Q: What does DD-RSH-CAM give for Li on Ga's site in GaAlSb2 (space group P-4m2) (an ordered alloy) (remark: a further charge may be stable)?
A: The q_max (stable charge states) is 0.00 e and the minimum stable charge state is -2 e.

Q: What does LAK on r2SCAN geometries give for a Zn atom (bonded to 4 O; 2.46 Å from the defect) at interstitial H (charge +1; as a hydroxyl; nearest metals Ga at 2.4 Å, Ga at 2.4 Å, Zn at 2.5 Å, Zn at 2.6 Å and Zn at 2.9 Å) in amorphous oxide of Ga and Zn in the atomic ratio 1:1 (remark: such values missed their lab check; a learned potential made the glass)?
A: The nuclear quadrupole coupling constant C_Q of ⁶⁷Zn is -24.7 MHz.

Task: estimate the PBEsol result for (La, Na) co-doped BaTiO₃ perovskite (1 La and 1 Na on Ba sites per 8 f.u.) (stress-free monoclinic Cm phase, most stable ordering found, pseudocubic frame with a ≤ b ≤ c) (remark: not checked against measurements; the cell is polar, so this may be a frozen ferroelectric's response; includes local shifts around the defects).
Answer: ionic contribution to the polarization based on formal charges 21.5 μC/cm2

Task: estimate the HSE06 on r2SCAN geometries result for a Zn atom (bonded to 3 O; to 4 O without the defect; 2.30 Å from the defect) at interstitial H (charge -1; as a hydroxyl; nearest metals Zn at 2.3 Å, Zn at 2.6 Å, In at 2.7 Å, In at 2.7 Å and In at 3.0 Å) in amorphous In-Zn oxide (In:Zn = 5:1) (remark: such values missed their lab check; a learned potential made the glass; it may ionize in a larger cell; metals trap two of the electrons, and in HSE06 such forms are almost never as stable as charge +1; includes a lasting rearrangement of the glass).
Answer: nuclear quadrupole coupling constant C_Q of ⁶⁷Zn 22.7 MHz

Task: estimate the rev-vdW-DF2 result for CH₃CH(CH₃)OH adsorbed on Ru(0001) precovered with 1.3 cod per nm² (1.59 nm² cell, cod: 1,5-cyclooctadiene) (remark: this method missed its lab check on clean surfaces).
Answer: surface binding energy of the adsorbate, E_b (negative if bound) -0.78 eV

Q: What does r2SCAN+rVV10 give for an N atom (in C2H6N; bonded to 2 C, and to Si of the surface) of reacted Ti(NMe2)4 (split into C6H18FN3Ti (with F from the slab, with no bond to the surface) and C2H6N (on Si)) on dimerized Si(100) (2×1) with a monolayer of F, one on each dimer atom (surface concentration Γ = 0.85 nm⁻²) (remark: other products may be lower)?
A: The bond distance R(N–C) is 1.46 Å, the adsorbate–surface N–Si bond length is 1.72 Å and the height relative to the topmost heavy atom of the surface before adsorption is 0.0 Å.

Task: estimate the r²SCAN result for a W substitutional on Hf neighboring a Si substitutional on Hf (W_{Hf}–Si_{Hf}) in m-hafnium oxide (total magnetization (μB): 2 for q = -2, 1 for q = -3, metastable minimum for q = -2) (remark: the pair isn't bound at some charges; one charge would lose its carrier to a band).
Answer: mass-weighted lattice relaxation ΔQ between the -2 and -3 charge states 1.92 amu^½ Å and maximum atomic displacement between charge states -2 and -3 0.17 Å

Task: estimate the r2SCAN+rVV10 result for the ligand transfer F* + SiCl3(CH3) → Cl* + SiFCl2(CH3), which hands Cl to a top Ga atom (originally bonded to 5 F) on GaF₃(01-12) at its fivefold site (2.01 nm² surface cell).
Answer: zero-point correction to the activation barrier from the adsorbed state 0.00 eV, ZPVE correction to the saddle-point energy relative to isolated reactants 0.02 eV and change in zero-point energy on adsorption, before reaction 0.03 eV

Task: estimate the HSE06 result for interstitial O near the interface of Al2O3 on Al0.25Ga0.75N(0001) (5.9 Å into the Al0.25Ga0.75N from interface 1, the Ga face, (0001), of Al0.25Ga0.75N against Al2O3, bonded to 1 Al + 3 Ga at charge +2, bonded to 1 Al + 2 Ga at charge -2) (remark: one site in one model; a metastable level; this method missed its lab check).
Answer: energy of the 0/-1 transition level relative to the valence-band edge of Al₀.₂₅Ga₀.₇₅N 3.54 eV, CTL (0/-1) depth below the Al₀.₂₅Ga₀.₇₅N CBM 0.18 eV, 0/-1 trap level above the valence band edge of amorphous Al₂O₃ 3.74 eV and trap depth below the conduction band of amorphous Al₂O₃, 0/-1 transition 1.70 eV

Task: estimate the ωB97X-D3(BJ) result for the NiCl₂···HI precursor complex on the gas-phase oxidative-addition pathway to NiHCl₂I (spin multiplicity 3).
Answer: length of the I–H bond that is cleaved in the reaction 1.61 Å, I-H Mayer bond order (bond broken by the reaction) 0.96, separation of the nickel and iodine atoms between which the reaction forms a bond 2.63 Å, Mayer bond order of the new Ni–I bond made by the reaction 0.52, separation of the nickel and hydrogen atoms between which the reaction forms a bond 3.24 Å and Mayer bond order of the new Ni–H bond made by the reaction 0.00

Q: What does PBEsol ΔSCF on r2SCAN+rVV10 geometries give for a Cl atom (bonded to Al of the surface) of reacted SiH2Cl2 (split into ClH2Si (on Al and F) and Cl (on Al)) on F/AlN(0001) at θ = 0.75 F per surface Al (surface concentration Γ = 1.00 nm⁻²) (remark: its lab check passed, but had no case like this; the slab has an unscreened polarization field; the slab's own field lowers the top's lines by roughly 0.55 eV against the substrate's; other products may be lower)?
A: The Cl 2p3/2 core ionization energy (relative to the vacuum level of the surface with no adsorbate, calibrated using one experimental peak) is 204.35 eV.

Task: estimate the r2SCAN+rVV10 result for a free-standing Hf₀.₅Zr₀.₅O₂ slab (parent phase: monoclinic P21/c, orientation: (001), cation layers: 6) (Hf and Zr in alternate planes, 2×1 cell, bare, doped with 2 N for O and 1 O vacancy per 53 Å² cell, dopants in the second cation layer at the face with the lower vacuum level before doping) (remark: not checked against measurements).
Answer: dopant solution energy referenced to NH₃ (taken up) and H₂O (released) 3.251 eV per N and ΔE_vac(doped) − ΔE_vac(undoped), both taken as the originally higher-E_vac face minus the originally lower one -0.15 eV

Task: estimate the rev-vdW-DF2 result for CH₂CH₂OH on Mo(110) with 8.9 preadsorbed Cl atoms per nm² (surface cell area 1.12 nm²) (remark: the layer rearranges into a higher form than its reference, and a lower one may exist).
Answer: oxygen–hydrogen bond length in the adsorbate 1.00 Å

Q: What does r2SCAN+rVV10 give for Br-substituted bixbyite Y₂O₃(111) (initially bare, 0.5 O nm⁻² replaced, 2 Br for each) (1.94 nm² surface cell) (remark: from a provisional projection)?
A: The mean Br-Y ICOHP for added bromine bonded to 3 Y is -2.11 eV and the average covalent bond order ICOBI between Br and Y for newly added Br bonded to 3 Y is 0.33.

Q: What does r2SCAN+rVV10 give for pyridine adsorbed on hydroxylated monoclinic ZrO2(001), with 7.5 bridging OH per nm² (molecularly adsorbed at 0.93 per nm²) (remark: not checked against measurements)?
A: The adsorption energy, negative when adsorption is favourable is -1.07 eV.

Task: estimate the ωB97X-D3(BJ) result for the reactant complex of the gas-phase ligand exchange SnCl2 + SiH2Cl2 → SnHCl + SiHCl3 (singlet).
Answer: separation of the silicon and chlorine atoms between which the reaction forms a bond 3.35 Å and Mayer bond order of the new Si–Cl bond made by the reaction 0.06